Simulation summary

Crystal  Case  Theory  Remark  Result
O-vacancy defect near the interface of an amorphous Al₂O₃ film on amorphous InGaZn₄O₇  0.2 Å deep in a-Al₂O₃, measured from interface 1  HSE06  one site in one model; one charge is only metastable; a nearby site is lower; a lower state of another sort isn't counted; a lower structure may be missing; this method missed its lab check  transition level above valence band of amorphous InGaZn4O7 (+2/+1) 2.90 eV; transition level above valence band of amorphous InGaZn4O7 (+2/0) 2.55 eV
an adatom of Ti on free-standing monolayer h-BN  -  rev-vdW-DF2  not checked against measurements  binding energy of the free neutral atom to the sheet (positive if bound) 0.96 eV
neutral K atom interacting with a neutral Mn atom in vacuum  different orbitals for different spins, lowest state found  scalar-relativistic PBE0  unlike r2SCAN's  net number of unpaired spins (1.2 Å apart) 2; net number of unpaired spins (1.3 Å apart) 2; net number of unpaired spins (1.4 Å apart) 2; net number of unpaired spins (2.8 Å apart) 6; net number of unpaired spins (3 Å apart) 6
single oxygen vacancy co-decorated with H and F near the amorphous Al₂O₃/amorphous InGaZnO₄ heterointerface  0.7 Å deep in a-InGaZnO₄, measured from interface 2  HSE06  one site in one model; a lower structure may be missing; an unsure charge correction; not checked against measurements  binding energy (positive if bound) relative to a free H atom and a free F atom (charge +2 before and after) 8.86 eV; binding energy (positive if bound) relative to a free H atom and a free F atom (Fermi level at the VBM of amorphous InGaZnO4) 8.86 eV; binding energy (positive if bound) relative to a free H atom and a free F atom (Fermi level at mid-gap of amorphous InGaZnO4) 8.86 eV; binding energy (positive if bound) relative to a free H atom and a free F atom (Fermi level at the CBM of amorphous InGaZnO4) 8.86 eV
clean monoclinic HfO₂(-111) substrate after SiCl₂ adsorption  molecularly adsorbed at 0.76 per nm²  r2SCAN+rVV10  a bond of the surface opens  net Bader charge on the adsorbate 1.62 e; vacuum level shift on adsorption 0.29 eV
surface step CH₃* + O* → CH₂* + OH* on the (110) face of tungsten  -  harmonic transition-state theory on RPBE//rev-vdW-DF2  -  log10 of the forward rate constant in s⁻¹ (200 °C, per site at unit coverages) -1.3; log10 of the forward rate constant in s⁻¹ (300 °C, per site at unit coverages) 1.2; log10 of the forward rate constant in s⁻¹ (400 °C, per site at unit coverages) 3.0; log10 of the backward rate constant in s⁻¹ (300 °C, per site at unit coverages) 8.8
gas-phase ion-pair formation e⁻ + GaH(OEt) → Ga(OEt)⁺ + H⁻ + e⁻  -  r2SCAN-D4//ωB97X-D3(BJ)  not checked against measurements  thermochemical threshold energy at 0 K 9.31 eV
single W atom on freestanding graphene containing a 21.8° tilt grain boundary composed of 5-7 rings  at the site where it adsorbs  r2SCAN+rVV10  the spin state depends on the k-mesh  Hirshfeld moment of W 4.11 μB; net spin moment 4.13 μB
amorphous indium gallium oxide (In:Ga = 1:2 in atomic ratio) with interstitial hydrogen  simulation cell of 180 atoms, sample ID 1  HISS + transition-state theory with r2SCAN prefactors  a learned potential made the glass; the activation energy is too high, to judge by measurements  activation energy of the defect's diffusivity (charge +1, 100 to 400 °C) 1.54 eV; log10 of the diffusivity's Arrhenius prefactor in cm²/s (charge +1, 100 to 400 °C) -1.2
wurtzite AlN with Sc on 41.7% of the cation sites, with the dopants confined to every second basal plane  stress-free, Al28Sc20N48 cell  LDA  -  lattice constant a 3.268 Å; lattice constant c 5.023 Å
clean Mo(110) surface  reaction Mo(MeCp)(CO)2(NO) → O* + C8H7MoNO2* (Mo(MeCp)(CO)2(NO) = dicarbonyl(methylcyclopentadienyl)(nitrosyl)molybdenum) at a full inhibitor layer of bis(dimethylamino)dimethylsilane (bound by SiMe2(NMe2)2 → SiC6H17N2* + ½ H2; 2.0 per nm²), less one molecule per cell,, 1.54 nm² surface unit cell  r2SCAN+rVV10  not checked against measurements  reaction energy (from the separated reactants to the adsorbed products) -10.74 eV
Si₂₇C₁₈O₄₅H₅₄ model of organosilicate glass (SiCOH) with a methyl-to-silicon ratio of 2:3  reaction Si-O + HBr → Si-Br + H-O of one molecule with one Si-O bond, attack at the Si of one SiO4 unit, 1.62 Å bond taken as typical, leaving O shared by 2 Si with a bridging angle of 139°  r2SCAN on r2SCAN+rVV10 geometries  barely checked against measurements; the glass is a bond-switching model; probably about 0.2 eV too low, to judge by coupled cluster on molecules  transition-state energy (relative to the free gas and the empty glass) 1.51 eV; activation barrier (from the molecule's lowest state beside the bond) 1.64 eV